DFT results

hexagonal BaCaHN (P63mc, No. 186) by TM -> m_e* 2.54 m₀
Y6WO12 (R-3), +1% uniaxial strain along [0001] by GGA-PBEsol (remark: doubtful) -> m_e* 5.08 m₀
rhombohedral Al4HgSb4Te (R3m, No. 160) by r²SCAN -> m_e* 0.10 m₀
triclinic C2H6N10O2 (P-1, No. 2) by PBEsol+D3 -> m_e* 3.41 m₀
monoclinic HfMo4O16Zr (C2, No. 5), (001)-plane biaxial strain: +1% by vdW-DF2 -> m_e* 1.73 m₀
monoclinic C7H5P (Pc, No. 7) by rVV10 -> m_e* 2.14 m₀
cubic Cs2F6LiRh (Fm-3m, No. 225) by MGGAC -> m_e* 2.96 m₀
rhombohedral ytterbium oxychloride (R-3m, No. 166), [11-20] axis strained uniaxially by -2% by HSE06+D3 -> m_e* 1.17 m₀
CdSiP2 (I-42d), -1.5% biaxial strain in the (001) plane by r²SCAN -> m_e* 0.33 m₀
C4S6 (P21/c) by HSE06+D3(BJ) (remark: doubtful) -> m_e* 1.48 m₀
rhombohedral BrCsF2 (R-3m, No. 166) by r²SCAN -> m_e* 1.27 m₀
rhombohedral CdPb2SnTe4 (R3m, No. 160), R3m ordering, 30% unlike pairs by r²SCAN -> m_e* 0.13 m₀
orthorhombic BrClSn (Cmmm, No. 65) by rev-vdW-DF2 -> m_e* 0.30 m₀
orthorhombic AuSeTl (Cmcm, No. 63), lattice parameters set to KAuSe values by DFT-LDA (remark: doubtful: it relaxed to a cell whose proportions differ from the given one's by over 8%) -> m_e* 0.19 m₀
α-nickel molybdate, (001)-plane biaxial strain: +0.8% by r²SCAN (remark: doubtful) -> m_e* 1.89 m₀
monoclinic FeP4Ru (P2/m, No. 10), (001)-plane biaxial strain: +1% by HSE -> m_e* 0.73 m₀
rhombohedral AsPPb2Rb2 (R3m, No. 160), lattice parameters set to Cs2Pb2AsP values by r²SCAN+rVV10 -> m_e* 0.33 m₀
tetragonal Ga2Se2Te (I41md, No. 109), (100)-plane biaxial strain: -0.5% by GGA-PBEsol (remark: doubtful) -> m_e* 0.34 m₀
vacancy-ordered double perovskite Rb2SeBr6 (Fm-3m), -1.2% uniaxial strain along [111] by r²SCAN (remark: doubtful) -> m_e* 0.38 m₀
cubic methane (I-43m, No. 217), 1 GPa by r²SCAN+D3(BJ) -> m_e* 0.62 m₀
defect chalcopyrite cadmium thioaluminate by GGA-PBEsol -> m_e* 0.26 m₀
monoclinic C7H4Cl2O (P21, No. 4), (001)-plane biaxial strain: -1.5% by HSE06+D3 -> m_e* 3.37 m₀
monoclinic Cl2O2Sr2Zn (C2/m, No. 12) by HLE17 -> m_e* 0.52 m₀
orthorhombic C5H10CdN4O4S2 (P212121, No. 19) by PBEsol+D3(BJ) -> m_e* 3.06 m₀